DFT results

Ca3Al2Si2 (space group Immm); HSE06 with spin–orbit coupling; Seebeck coefficient S<sub>c</sub> of the undoped material at 300 K: -5 μV/K
BaTe<sub>3</sub>(001) grown on Cu<sub>3</sub>TaS<sub>4</sub>(100); r2SCAN+rVV10; ideal work of separation: 0.22 J m⁻²; interface dipole: -1.16 eV
Bi<sub>2</sub>Se<sub>3</sub> monolayer supported on Ag(100); r2SCAN+rVV10 with HSE06 band edges (remark: this method failed a lab check: a barrier's change between two contacts, against spectra); n-type Schottky barrier: -1.026 eV
Hf5Sn3 (space group P63/mcm); MS2; formation energy from the elements: -0.46 eV atom⁻¹
Cr<sub>4</sub>SnSe<sub>8</sub> (space group F-43m); r2SCAN meta-GGA; spin polarisation at the Fermi level: 97 %
GeH/BiTeI bilayer; HSE06 with a spin-orbit shift (remark: unreliable, as it has next to no gap); calculated E<sub>g</sub>(bottom layer): 0.974 eV; calculated E<sub>g</sub>(top layer): 1.952 eV
F-43m BeS(111)A on F-43m BAs(111)B, fit 4; r2SCAN+rVV10 with dielectric-dependent hybrid r2SCAN band edges (remark: not checked against measurements); CBM of the film relative to the substrate: 0.67 eV
Mo<sub>2</sub>IrB<sub>2</sub> (space group Immm); r2SCAN meta-GGA; asymmetry parameter η of the Mo EFG tensor: 0.09; electric field gradient V<sub>zz</sub> at Ir: -4.74 ×10²¹ V/m²; asymmetry parameter η of the Ir EFG tensor: 0.37
Sr<sub>2</sub>Co<sub>3</sub> (space group P-3m1); r2SCAN with spin–orbit coupling; orbital magnetic moment of strontium with spins along c: 0.000 μ_B; orbital moment of Sr for a-axis magnetisation: -0.003 μ_B
Pd<sub>6</sub>Au<sub>2</sub>Bi (space group C2/m); r2SCAN meta-GGA; electric field gradient V<sub>zz</sub> at Au: -6.97 ×10²¹ V/m²; asymmetry parameter η of the Au EFG tensor: 0.67; magnitude of C<sub>Q</sub>(Au): 92.2 MHz; highest ν<sub>NQR</sub>(Au): 49.4 MHz
KTiS2 (space group R-3m); r2SCAN with spin–orbit coupling; magnetocrystalline anisotropy K: -0.028 MJ/m³; magnetocrystalline anisotropy (MCA): -0.014 meV per magnetic atom
Pb(OH)I (space group Pnma), C substitutional on O; r2SCAN with HSE06 band edges; number of unpaired electrons in the 0 charge state: 0.00